Computed values

* Ga5PAs3Sb [R3m], (11-20) surface, 4.0 Å film: GAM electron affinity 3.52 eV